1. WO<sub>2</sub>Cl<sub>2</sub>* → WO<sub>2</sub>Cl* + Cl* on the Si-terminated tetragonal WSi<sub>2</sub>(112) surface: harmonic transition-state theory on optB88-vdW//rev-vdW-DF2 (remark: the same calculation in rev-vdW-DF2 missed its lab check on barriers; it probably has a faster way to split) log10(k<sub>f</sub>/s⁻¹) at 200 °C 5.0, log10(k<sub>f</sub>/s⁻¹) at 300 °C 6.4, log10(k<sub>f</sub>/s⁻¹) at 400 °C 7.4, log10 of the reverse rate constant in s⁻¹ at 300 °C, per site at unit coverages -0.8, reactive sticking coefficient at 300 °C (log10) 0.0
2. amorphous InGaZnO4 of low density (4.75 g/cm³), In atom (bonded to 5 O; 2.87 Å from the defect) at interstitial H (charge +1; as a hydroxyl; nearest metals Zn at 2.4 Å, Zn at 2.4 Å, Ga at 2.7 Å, In at 2.9 Å and Zn at 3.4 Å): r2SCAN (remark: not checked against measurements; a learned potential made the glass; without the cell's charged background, about 0.2 eV higher per unit of positive charge; with the core hole its sign may differ) initial-state In 1s binding energy relative to the average for indium in the defect-free film 0.38 eV, initial-state indium 1s core-electron binding energy minus that of the same atom without the defect 0.31 eV
3. Pb<sub>2</sub>Pd<sub>3</sub>As (#36), r2SCAN-optimized geometry, lattice parameters a > b > c: r2SCAN with spin–orbit coupling Fermi velocity averaged over the Fermi surface 5.68 ×10⁵ m/s
4. MeSO3H adsorbed on bare Mo(110), coverage 0.89 per nm², reacted: split into CH3SO (on Mo), O (on Mo) and OH (on Mo), 2 S-O bonds opened: vdW-DF2 (remark: the same calculation in r2SCAN+rVV10 missed its lab check; other products may be lower) ΔE<sub>ads</sub>, reactive, from the gas phase (exothermic < 0) -6.11 eV
5. Ti:Hf<sub>0.5</sub>Zr<sub>0.5</sub>O<sub>2</sub> in the antipolar Pbca phase, 18.8 cation% Ti, zero stress, one Hf<sub>13</sub>Zr<sub>13</sub>Ti<sub>6</sub>O<sub>64</sub> special quasirandom structure (SQS): PBEsol (remark: not checked against measurements) total energy difference with respect to the polar Pca2_1 polymorph -5.4 meV per formula unit
6. the gas-phase reaction SiCl(CH3)3 + SiH(NH2)3 → SiH(CH3)3 + SiCl(NH2)3, second reactant: a molecular model of a hydride on nitride; surface modeled: silicon nitride: ωB97M-V//ωB97X-D3(BJ) transmission coefficient κ (Eckart tunneling, highest TS, 100 °C) 1, transmission coefficient κ (Eckart tunneling, highest TS, 200 °C) 1, transmission coefficient κ (Eckart tunneling, highest TS, 300 °C) 1, transmission coefficient κ (Eckart tunneling, highest TS, 400 °C) 1
7. polar orthorhombic (Pca21) HfO2 with Ba on 3.12% of the cation sites and compensating vacancies on 1.56% of the O sites, (001) film at 0% biaxial strain, one quasi-random Hf31BaO63 cell, single domain, axis 1 the long one and 3 along the polarization as counted from fluorite: r2SCAN (remark: not checked against measurements) piezoelectric tensor element e33 -1.29 C m⁻², piezoelectric tensor element e31 -1.88 C m⁻², piezoelectric tensor element e32 -1.62 C m⁻², piezoelectric tensor element e15 -0.33 C m⁻², piezoelectric tensor element e24 0.53 C m⁻²
8. RP Sr<sub>2</sub>TiO<sub>4</sub>, (001) film at +3% biaxial strain, space group Aea2, the ideal Ruddlesden-Popper cell's axes a ≤ b: PBEsol (remark: not checked against measurements; functionals give different space groups) polar displacement parallel to a averaged over titanium sites 0.098 Å, avg. Ti polar shift ∥ b 0.098 Å, average c-axis polar displacement of titanium atoms 0.000 Å
9. unimolecular decomposition of WCl<sub>3</sub>Br<sub>2</sub>(g) to WCl<sub>2</sub>Br<sub>2</sub>(g) and Cl(g): r2SCAN-D4//ωB97X-D3(BJ) (remark: not checked against measurements) BDE(0 K) 2.86 eV
10. bulk α-PbO2-type (Pbcn) SnO2: LDA on r2SCAN+rVV10 geometries (remark: not checked against measurements) E − E<sub>bulk</sub>(rutile, P42/mnm) 36.8 meV per cation
11. gas-phase dissociative ionization e⁻ + W(vinyl)F5 → W(vinyl)F4⁺ + F + 2 e⁻: ωB97M-V//ωB97X-D3(BJ) (remark: not checked against measurements) thermodynamic energy threshold E<sub>thr</sub> at 0 K 12.44 eV
12. substitutional I at a top-layer Si site of Co/Si-terminated CoSi(100), I shifts off the site during geometry optimization: rev-vdW-DF2 I height above the topmost atoms of the clean surface 1.39 Å, off-center displacement of I 1.67 Å, r(I–nearest Co) 2.55 Å, Bader charge on I -0.21 e, largest atomic displacement in the host lattice 0.12 Å
13. a-Al<sub>2</sub>O<sub>3</sub> functionalized with OH at 7.2 groups/nm², C atom (bonded to 4 C) of intact adsorbed tBuCOOH, surface concentration Γ = 0.90 nm⁻²: HSE06 ΔSCF on r2SCAN+rVV10 geometries (remark: one small patch, and a learned potential made the glass; the surface is metastable, as it has a lower form) C 1s XPS binding energy referred to the vacuum level of the surface before adsorption and calibrated to a single measured peak 291.42 eV
14. gas-phase ion-pair formation e⁻ + GeF4(py) → GeF3(py)⁺ + F⁻ + e⁻, py: pyridine: B2GP-PLYP-D3(BJ)//ωB97X-D3(BJ) (remark: not checked against measurements) thermodynamic energy threshold E<sub>thr</sub> at 0 K 8.02 eV
15. pseudomorphic Fe on Rh(100), 1 monolayer: r2SCAN+rVV10 WF 4.50 eV, d<sub>min</sub>(first layer–Rh_sub) 2.60 Å, q<sub>Bader</sub> per atom (first layer) 0.32 e, absolute Hirshfeld spin moment per atom of the top layer 3.22 μB, surface d-band center vs. E<sub>F</sub>, top layer -1.39 eV
16. a single Ta adatom on TiN(111), with a full layer of O in the places of the next N: r2SCAN+rVV10 (remark: this method missed its lab check on barriers; an idealized termination) hopping diffusion barrier E<sub>hop</sub> along the lowest-barrier direction 1.244 eV